Relaxed structures from a DFT study of the etch step (*Ge)GeBr3 + HBr(g) → *GeH + GeBr4(g) (HBr breaking the last Ge-Ge back bond; once the site has reacted with 2 Br2) on Ge(100)-(2×1), with one Br on each dimer atom

They can include metastable forms, forms that only their symmetry keeps from distorting, and reference structures, such as a clean host or a free molecule. Many lattices were held, and may come from another functional. Learned potentials proposed many of the starting structures, and made any amorphous part.

A slab (13 Br, 56 Ge and 17 H atoms), relaxed in r2SCAN+rVV10 with the first 32 atoms held:
86
Lattice="11.3135 0 0 0 11.3135 0 0 0 30" pbc="T T F"
H 3.677 0.849 6.007
H 9.331 0.846 6
H 4.808 1.98 6.007
H 10.467 1.982 6
H 0.846 3.674 6
H 6.505 3.677 6.007
H 1.982 4.811 6
H 7.637 4.808 6.007
H 3.674 6.503 6
H 9.334 6.505 6.007
H 4.811 7.639 6
H 10.465 7.637 6.007
H 0.849 9.334 6.007
H 6.503 9.331 6
H 1.98 10.465 6.007
H 7.639 10.467 6
Ge 2.828 0 6.937
Ge 8.485 0 6.937
Ge 0 2.828 6.937
Ge 5.657 2.828 6.937
Ge 2.828 5.657 6.937
Ge 8.485 5.657 6.937
Ge 0 8.485 6.937
Ge 5.657 8.485 6.937
Ge 1.414 1.414 8.352
Ge 7.071 1.414 8.352
Ge 4.243 4.243 8.352
Ge 9.899 4.243 8.352
Ge 1.414 7.071 8.352
Ge 7.071 7.071 8.352
Ge 4.243 9.899 8.352
Ge 9.899 9.899 8.352
Ge 0.004 5.635 9.74
Ge 5.668 0.008 9.797
Ge 11.295 0.015 9.76
Ge 2.828 2.831 9.759
Ge 8.501 2.814 9.777
Ge 5.633 5.682 9.763
Ge 2.853 8.454 9.763
Ge 8.466 8.507 9.756
Ge 7.104 4.3 11.124
Ge 9.916 7.079 11.092
Ge 1.435 9.912 11.098
Ge 4.272 1.49 11.195
Ge 1.367 4.187 11.18
Ge 7.053 9.869 11.241
Ge 9.89 1.39 11.251
Ge 4.249 7.071 11.257
Ge 8.515 5.719 12.534
Ge 0.012 8.491 12.481
Ge 2.848 11.307 12.503
Ge 5.715 2.964 12.607
Ge 2.744 5.607 12.59
Ge 0.022 2.759 12.705
Ge 5.754 8.395 12.727
Ge 8.474 11.277 12.693
Ge 7.003 1.439 14.021
Ge 9.886 4.28 13.966
Ge 1.364 7.077 13.982
Ge 4.243 9.9 13.959
Ge 1.405 1.211 14.087
Ge 4.034 4.128 14.054
Ge 9.916 9.795 14.071
Ge 6.812 6.637 14.17
Ge 8.883 7.719 14.817
Ge 10.797 6.145 15.242
Ge 2.422 8.89 15.221
Ge 5.146 0.453 15.281
Ge 3.281 2.149 15.31
Ge 8.391 2.941 15.342
Ge 0.566 10.563 15.347
Br 4.178 5.695 15.822
Br 9.813 1.727 16.692
Br 7.117 4.139 16.857
Br 5.842 0.012 17.444
Br 3.135 8.45 17.387
Br 2.722 2.627 17.513
Br 11.24 5.759 17.48
Br 7.835 7.96 17.602
Br 0.269 10.568 17.657
H 3.994 4.6 18.629
Br 4.494 5.486 19.637
Ge 8.299 7.656 19.869
Br 8.446 5.441 20.329
Br 10.238 8.682 20.456
Br 6.544 8.615 20.962

A slab (13 Br, 56 Ge and 17 H atoms), relaxed in r2SCAN+rVV10 with the first 32 atoms held:
86
Lattice="11.3135 0 0 0 11.3135 0 0 0 30" pbc="T T F"
H 3.677 0.849 6.007
H 9.331 0.846 6
H 4.808 1.98 6.007
H 10.467 1.982 6
H 0.846 3.674 6
H 6.505 3.677 6.007
H 1.982 4.811 6
H 7.637 4.808 6.007
H 3.674 6.503 6
H 9.334 6.505 6.007
H 4.811 7.639 6
H 10.465 7.637 6.007
H 0.849 9.334 6.007
H 6.503 9.331 6
H 1.98 10.465 6.007
H 7.639 10.467 6
Ge 2.828 0 6.937
Ge 8.485 0 6.937
Ge 0 2.828 6.937
Ge 5.657 2.828 6.937
Ge 2.828 5.657 6.937
Ge 8.485 5.657 6.937
Ge 0 8.485 6.937
Ge 5.657 8.485 6.937
Ge 1.414 1.414 8.352
Ge 7.071 1.414 8.352
Ge 4.243 4.243 8.352
Ge 9.899 4.243 8.352
Ge 1.414 7.071 8.352
Ge 7.071 7.071 8.352
Ge 4.243 9.899 8.352
Ge 9.899 9.899 8.352
Ge 0.004 5.642 9.741
Ge 5.661 0.02 9.795
Ge 11.299 0.013 9.769
Ge 2.823 2.835 9.762
Ge 8.511 2.792 9.767
Ge 5.634 5.676 9.756
Ge 2.849 8.461 9.766
Ge 8.466 8.511 9.755
Ge 7.087 4.256 11.086
Ge 9.924 7.094 11.09
Ge 1.429 9.903 11.117
Ge 4.259 1.491 11.204
Ge 1.366 4.196 11.185
Ge 7.071 9.906 11.232
Ge 9.898 1.394 11.267
Ge 4.233 7.05 11.25
Ge 8.519 5.656 12.428
Ge 2.835 0.002 12.517
Ge 0.003 8.496 12.509
Ge 5.702 2.966 12.608
Ge 2.73 5.614 12.613
Ge 0.017 2.788 12.722
Ge 5.69 8.472 12.665
Ge 8.486 11.29 12.727
Ge 7.194 7.018 13.917
Ge 7.008 1.471 14.033
Ge 9.878 4.333 13.969
Ge 1.357 7.093 14.011
Ge 4.235 9.934 13.998
Ge 1.415 1.247 14.103
Ge 4.027 4.141 14.072
Ge 9.957 9.814 14.092
H 6.403 6.031 14.758
Ge 2.41 8.917 15.242
Ge 5.16 0.488 15.303
Ge 3.286 2.171 15.337
Ge 8.4 2.979 15.347
Ge 10.795 6.176 15.294
Ge 8.98 7.92 15.282
Ge 0.577 10.616 15.37
Br 4.172 5.712 15.827
Br 9.801 1.703 16.66
Br 7.2 4.217 16.883
Br 8.249 8.315 17.431
Br 3.131 8.467 17.4
Br 5.837 0.072 17.47
Br 2.781 2.671 17.527
Br 0.009 5.581 17.456
Br 0.304 10.619 17.684
Br 5.057 5.854 19.37
Br 8.321 6.843 20.878
Ge 6.225 6.07 21.322
Br 6.367 4.038 22.342
Br 5.143 7.555 22.669

A slab (13 Br, 56 Ge and 17 H atoms), relaxed in r2SCAN+rVV10 with the first 32 atoms held:
86
Lattice="11.3135 0 0 0 11.3135 0 0 0 30" pbc="T T F"
H 3.677 0.849 6.007
H 9.331 0.846 6
H 4.808 1.98 6.007
H 10.467 1.982 6
H 0.846 3.674 6
H 6.505 3.677 6.007
H 1.982 4.811 6
H 7.637 4.808 6.007
H 3.674 6.503 6
H 9.334 6.505 6.007
H 4.811 7.639 6
H 10.465 7.637 6.007
H 0.849 9.334 6.007
H 6.503 9.331 6
H 1.98 10.465 6.007
H 7.639 10.467 6
Ge 2.828 0 6.937
Ge 8.485 0 6.937
Ge 0 2.828 6.937
Ge 5.657 2.828 6.937
Ge 2.828 5.657 6.937
Ge 8.485 5.657 6.937
Ge 0 8.485 6.937
Ge 5.657 8.485 6.937
Ge 1.414 1.414 8.352
Ge 7.071 1.414 8.352
Ge 4.243 4.243 8.352
Ge 9.899 4.243 8.352
Ge 1.414 7.071 8.352
Ge 7.071 7.071 8.352
Ge 4.243 9.899 8.352
Ge 9.899 9.899 8.352
Ge 0.004 5.634 9.74
Ge 5.668 0.008 9.796
Ge 11.296 0.013 9.759
Ge 2.828 2.83 9.756
Ge 8.503 2.812 9.779
Ge 5.633 5.682 9.761
Ge 2.854 8.454 9.764
Ge 8.466 8.507 9.756
Ge 7.104 4.302 11.122
Ge 9.915 7.079 11.092
Ge 1.435 9.911 11.098
Ge 4.272 1.491 11.193
Ge 1.368 4.184 11.177
Ge 7.053 9.87 11.241
Ge 9.891 1.383 11.251
Ge 4.253 7.071 11.257
Ge 8.511 5.723 12.534
Ge 0.011 8.49 12.48
Ge 2.85 11.307 12.501
Ge 5.716 2.964 12.602
Ge 2.749 5.602 12.585
Ge 0.026 2.752 12.699
Ge 5.76 8.393 12.729
Ge 8.475 11.271 12.695
Ge 9.885 4.272 13.95
Ge 7 1.437 14.014
Ge 1.369 7.075 13.971
Ge 4.242 9.895 13.955
Ge 1.409 1.211 14.089
Ge 4.035 4.122 14.052
Ge 9.911 9.781 14.077
Ge 6.814 6.635 14.179
Ge 8.887 7.705 14.849
Ge 10.811 6.127 15.224
Ge 2.417 8.889 15.216
Ge 5.145 0.448 15.273
Ge 3.284 2.147 15.319
Ge 8.389 2.939 15.33
Ge 0.562 10.563 15.341
Br 4.17 5.692 15.82
Br 9.796 1.711 16.685
Br 7.124 4.155 16.84
Br 11.304 5.682 17.442
Br 3.119 8.439 17.384
Br 5.858 11.303 17.428
Br 2.762 2.633 17.526
Br 8.043 8.051 17.689
Br 0.287 10.592 17.656
H 4.058 4.838 18.605
Br 4.664 5.625 19.635
Ge 8.671 7.512 19.875
Br 8.604 5.271 20.203
Br 10.742 8.302 20.361
Br 7.111 8.544 21.177

A slab (9 Br, 55 Ge and 17 H atoms), relaxed in r2SCAN+rVV10 with the first 32 atoms held:
81
Lattice="11.3135 0 0 0 11.3135 0 0 0 30" pbc="T T F"
H 3.677 0.849 6.007
H 9.331 0.846 6
H 4.808 1.98 6.007
H 10.467 1.982 6
H 0.846 3.674 6
H 6.505 3.677 6.007
H 1.982 4.811 6
H 7.637 4.808 6.007
H 3.674 6.503 6
H 9.334 6.505 6.007
H 4.811 7.639 6
H 10.465 7.637 6.007
H 0.849 9.334 6.007
H 6.503 9.331 6
H 1.98 10.465 6.007
H 7.639 10.467 6
Ge 2.828 0 6.937
Ge 8.485 0 6.937
Ge 0 2.828 6.937
Ge 5.657 2.828 6.937
Ge 2.828 5.657 6.937
Ge 8.485 5.657 6.937
Ge 0 8.485 6.937
Ge 5.657 8.485 6.937
Ge 1.414 1.414 8.352
Ge 7.071 1.414 8.352
Ge 4.243 4.243 8.352
Ge 9.899 4.243 8.352
Ge 1.414 7.071 8.352
Ge 7.071 7.071 8.352
Ge 4.243 9.899 8.352
Ge 9.899 9.899 8.352
Ge 0.007 5.639 9.739
Ge 5.662 0.021 9.796
Ge 11.3 0.012 9.768
Ge 2.824 2.835 9.76
Ge 8.509 2.792 9.765
Ge 5.635 5.676 9.755
Ge 2.849 8.459 9.765
Ge 8.468 8.509 9.755
Ge 7.087 4.256 11.087
Ge 9.927 7.092 11.088
Ge 1.428 9.9 11.113
Ge 4.26 1.491 11.202
Ge 1.366 4.193 11.184
Ge 4.237 7.051 11.248
Ge 7.074 9.904 11.233
Ge 9.897 1.392 11.264
Ge 8.523 5.653 12.428
Ge 0.008 8.494 12.508
Ge 2.838 11.309 12.509
Ge 5.703 2.966 12.608
Ge 2.737 5.61 12.607
Ge 0.016 2.783 12.72
Ge 5.692 8.472 12.666
Ge 8.49 11.287 12.727
Ge 7.197 7.017 13.916
Ge 7.007 1.465 14.028
Ge 9.878 4.33 13.97
Ge 1.364 7.086 14.005
Ge 4.234 9.932 13.996
Ge 1.418 1.241 14.094
Ge 4.035 4.145 14.072
Ge 9.966 9.815 14.092
H 6.41 6.034 14.767
Ge 2.416 8.907 15.243
Ge 5.153 0.49 15.295
Ge 3.285 2.174 15.325
Ge 8.395 2.975 15.343
Ge 10.801 6.174 15.289
Ge 8.989 7.921 15.275
Ge 0.588 10.613 15.368
Br 4.173 5.711 15.829
Br 9.791 1.696 16.656
Br 7.184 4.213 16.871
Br 8.281 8.358 17.426
Br 3.133 8.466 17.405
Br 5.823 0.075 17.462
Br 2.754 2.649 17.512
Br 0.021 5.58 17.451
Br 0.341 10.65 17.683
